DFT results

Hf3≡O• dangling bond near the a-HfO$_{2}$/1L WS$_{2}$ interface, 1.8 Å into the amorphous HfO2 from interface 1, total charge 0, reaction: O-H → bare O + H on a nearby anion by HISS + transition-state theory with a kT/h prefactor (remark: one path at one site in one model; not checked against measurements) => log10(k$_{f}$/s⁻¹) with zero-point energy correction at 125 °C 5.6, log10(k$_{f}$/s⁻¹) with zero-point energy correction at 400 °C 8.8, log10 k$_{r}$ (s⁻¹, ZPE-corrected, T = 125 °C) -0.8, log10 k$_{r}$ (s⁻¹, ZPE-corrected, T = 400 °C) 5.1
regular Si-O bond near the interface of nitrided SiO2 on Si0.75Ge0.25(110) strained to Si, 0.0 Å into the amorphous SiO2 from interface 1, total charge 0, reaction: among the atoms of Si-O + H2, a step that breaks H-H and forms Si-H and O-H by r2SCAN+rVV10 + transition-state theory with a kT/h prefactor (remark: one path at one site in one model; a more direct path may be much lower; not checked against measurements) => log10(k$_{f}$/s⁻¹) with zero-point energy correction at 125 °C -9.3, log10(k$_{f}$/s⁻¹) with zero-point energy correction at 400 °C 0.0, log10 k$_{r}$ (s⁻¹, ZPE-corrected, T = 125 °C) 7.7, log10 k$_{r}$ (s⁻¹, ZPE-corrected, T = 400 °C) 10.1
V_O defect in the vicinity of the interface between HfO$_{2}$/SiO$_{2}$ and Si$_{0.75}$Ge$_{0.25}$(001) coherently strained to Si, 0.3 Å into the Si0.75Ge0.25 from interface 1, the upper (001) face of Si0.75Ge0.25 against SiO2, total charge 0, reaction: Si-Si + H2S → Si-SH + H-Si by HSE06 + transition-state theory with a kT/h prefactor (remark: one path at one site in one model; an end point may not be fully relaxed; more than one step, with one saddle converged; not checked against measurements) => log10(k$_{f}$/s⁻¹) with zero-point energy correction at 125 °C -10.8, log10(k$_{f}$/s⁻¹) with zero-point energy correction at 400 °C -0.9
C dangling bond (three Si back bonds) near the interface of SiO$_{2}$ with the polar faces of 4H-SiC, 0.8 Å into the 4H-SiC from interface 2, the C face, (000-1), of 4H-SiC against SiO2, total charge +1, reaction: among the atoms of C-H + H on an anion, a step that breaks O-H and forms C-H by r2SCAN + transition-state theory with a kT/h prefactor (remark: one path at one site in one model; a more direct path may be much lower; the reactants have a lower arrangement; the same calculation in HSE06 missed its lab check) => log10(k$_{f}$/s⁻¹) with zero-point energy correction at 125 °C -3.0, log10(k$_{f}$/s⁻¹) with zero-point energy correction at 400 °C 3.8
a Si dangling bond (backed by three Si) near the interface of Al2O3 on Si(001), 0.5 Å into the Si from interface 2, the lower (001) face of Si against Al2O3, total charge 0, reaction: Si-F + H2O → Si-OH + HF by HISS + transition-state theory with a kT/h prefactor (remark: one path at one site in one model; an end point may not be fully relaxed; more than one step, with one saddle converged; not checked against measurements) => log10(k$_{f}$/s⁻¹) with zero-point energy correction at 125 °C -5.9, log10(k$_{f}$/s⁻¹) with zero-point energy correction at 400 °C 2.0
Si dangling bond with mixed back-bonding (two O, one Si) near SiO$_{2}$-covered Si(111), 1.4 Å into the amorphous SiO2 from interface 1, total charge 0, reaction: Si-H + HF → Si-F + H2 by r2SCAN+rVV10 + transition-state theory with a kT/h prefactor (remark: one path at one site in one model; not checked against measurements) => log10(k$_{f}$/s⁻¹) with zero-point energy correction at 125 °C 2.1, log10(k$_{f}$/s⁻¹) with zero-point energy correction at 400 °C 6.7
oxygen vacancy near the interface between amorphous Al$_{2}$O$_{3}$ and ZnO(11$\bar{2}$0), 5.3 Å into the amorphous Al2O3 from interface 1, total charge 0, reaction: the O vacancy + H2 → 2 H on its cations by RPBE + transition-state theory with a kT/h prefactor (remark: one path at one site in one model; not checked against measurements) => log10(k$_{f}$/s⁻¹) with zero-point energy correction at 125 °C 4.6, log10(k$_{f}$/s⁻¹) with zero-point energy correction at 400 °C 8.2, log10 k$_{r}$ (s⁻¹, ZPE-corrected, T = 125 °C) -7.9, log10 k$_{r}$ (s⁻¹, ZPE-corrected, T = 400 °C) 0.9
regular Si-O bond near the interface of SiO$_{2}$-covered polar Al$_{0.25}$Ga$_{0.75}$N faces, 1.6 Å into the amorphous SiO2 from interface 1, the metal face, (0001), of Al0.25Ga0.75N against SiO2, total charge 0, reaction: Si-O + H2O → Si-OH + H-O by RPBE + transition-state theory with a kT/h prefactor (remark: one path at one site in one model; may include a change elsewhere in the stack; not checked against measurements) => log10(k$_{f}$/s⁻¹) with zero-point energy correction at 125 °C -10.8, log10(k$_{f}$/s⁻¹) with zero-point energy correction at 400 °C -0.9, log10 k$_{r}$ (s⁻¹, ZPE-corrected, T = 125 °C) -25.8, log10 k$_{r}$ (s⁻¹, ZPE-corrected, T = 400 °C) -9.8
threefold-coordinated N with a dangling bond (bonded to three Ga) near the HfO$_{2}$/GaN(0001) interface, 1.1 Å into the GaN from interface 2, the N face, (000-1), of GaN against HfO2, total charge +1, reaction: N-H + H on an anion → bare N + H2 by HSE06 + transition-state theory with a kT/h prefactor (remark: one path at one site in one model; the bonds that change differ from those named; may include a change elsewhere in the stack; more than one step, with one saddle converged; a lower spin state wasn't relaxed; not checked against measurements) => log10(k$_{f}$/s⁻¹) with zero-point energy correction at 125 °C -55.3, log10(k$_{f}$/s⁻¹) with zero-point energy correction at 400 °C -27.2
V_O defect in the interface region of Si$_{4}$O$_{5}$N$_{2}$ on Si(001), 1.9 Å into the amorphous Si4O5N2 from interface 1, total charge 0, reaction: Si-Si + HF → Si-F + H-Si by HSE06 + transition-state theory with a kT/h prefactor (remark: one path at one site in one model; not checked against measurements) => log10(k$_{f}$/s⁻¹) with zero-point energy correction at 125 °C 4.6, log10(k$_{f}$/s⁻¹) with zero-point energy correction at 400 °C 8.2, log10 k$_{r}$ (s⁻¹, ZPE-corrected, T = 125 °C) -14.5, log10 k$_{r}$ (s⁻¹, ZPE-corrected, T = 400 °C) -3.1
V_O near the a-Al$_{2}$O$_{3}$/1L-WSe$_{2}$ interface, 3.2 Å into the amorphous Al2O3 from interface 1, total charge +1, reaction: H in the O vacancy → the vacancy + H on a nearby anion by HISS + transition-state theory with a kT/h prefactor (remark: one path at one site in one model; an end point may not be fully relaxed; may include a change elsewhere in the stack; a higher saddle may be missing; not checked against measurements) => log10(k$_{f}$/s⁻¹) with zero-point energy correction at 125 °C -27.0, log10(k$_{f}$/s⁻¹) with zero-point energy correction at 400 °C -10.4
near-interface Si dangling bond with three Si back-bonds at HfSiO$_{4}$/Si(001), 0.5 Å into the Si from interface 2, the lower (001) face of Si against HfSiO4, total charge 0, reaction: Si• + HCl → Si-Cl + H by RPBE + transition-state theory with a kT/h prefactor (remark: one path at one site in one model; a route with other bond changes is lower; the released atom ends up bonded, not free; not checked against measurements) => log10(k$_{f}$/s⁻¹) with zero-point energy correction at 125 °C 9.2, log10(k$_{f}$/s⁻¹) with zero-point energy correction at 400 °C 10.9, log10 k$_{r}$ (s⁻¹, ZPE-corrected, T = 125 °C) -5.3, log10 k$_{r}$ (s⁻¹, ZPE-corrected, T = 400 °C) 2.4